RbLuW2O8 [P-3m1], neutral W vacancy | r2SCAN | vacancy-induced change in total magnetic moment: 0.00 μB
Y$_{2}$PdGa [#51], neutral vacant Ga site | r2SCAN | vacancy-induced change in total magnetic moment: 0.16 μB